tetragonal Mo2 Ru3 Ti1 (P4/mmm) | HSEsol | DOS near EF (about ±0.2 eV): 0.685 states/eV per atom
orthorhombic Ni1 O2 Zn1 (Pmmm) | r²SCAN | polycrystalline transverse sound velocity: 3.593 km/s | θD from elastic constants: 567.6 K
orthorhombic Be2 Hg2 S1 Te3 (Pmm2), -3% (001) biaxial strain, out-of-plane dimension fixed | GW (G0W0@PBE) | theoretical Eg (direct): 0.699 eV
trigonal C1 Sc1 Sn1 Zr1 (P-3m1) | r2SCAN+SOC | DOS near EF (about ±0.2 eV): 0.422 states/eV per atom
rhombohedral As1 Au1 Si1 (R3m) | HSE | theoretical band gap: 1.37 eV
tetragonal O1 Ta1 (P4/nmm) | DFT-LDA | DOS near EF (about ±0.2 eV): 0.636 states/eV per atom | mean magnitude of the group velocity on the Fermi surface: 3.832 10⁵ m/s
monoclinic Ag3 C6 Cs1 K2 (C2/m) | r2SCAN+rVV10 (remark: doubtful: it includes the strain energy of another functional's geometry) | excess enthalpy over a mechanical mixture of P4/mmm CsAgC2 and P4/mmm KAgC2: 16.57 meV atom⁻¹
hexagonal Ga1 N2 Sn1 Ti4 (P-6m2) | r2SCAN+SOC | DOS near EF (about ±0.2 eV): 0.524 states/eV per atom
rhombohedral Cd1 Cu2 Sr1 (R-3m) | GGA-PBEsol | theoretical band gap: 0.00 eV
tetragonal Co1 Ti2 (I4/mmm), external pressure of 2 GPa | r2SCAN+SOC | net magnetization: 0.18 μB per atom
tetragonal Ag1 Al1 Se8 Tl4 (P-42m) | HSE | me*: 0.12 m0
orthorhombic Al1 Ga2 N4 Sc1 (Amm2), uniaxially strained by -0.75% along [100] | HSE | theoretical band gap: 3.68 eV
tetragonal Cu1 Hf1 Sn1 (P4/nmm) | HSE | atomic volume: 18.8 A^3/atom
tetragonal P2 Si2 Ta1 V1 (P4mm) | SevenNet-0 (machine-learned potential) | highest zone-center phonon frequency of the computed cell: 451.7 cm^-1
VB (I41/amd) | DFT-LDA | DOS near EF (about ±0.2 eV): 0.343 states/eV per atom
Ca3GaO (Pm-3m), -0.8% biaxial strain in the (001) plane | GGA-PBEsol (remark: doubtful: the k-mesh, or the interpolation on it, may be too coarse) | ΔE vs. the undeformed cell: 0.936 meV atom⁻¹ | half-trace of the in-plane stress tensor (compression negative): -0.770 GPa